compound, symmetry, method, result
monoclinic SrNiPt3S5O3, "Cm, #8", r2SCAN meta-GGA, heat of formation -0.80 eV atom⁻¹
orthorhombic Fe3GaN, "Cmcm, #63", r2SCAN meta-GGA, magnetic moment per atom 1.34 μB/atom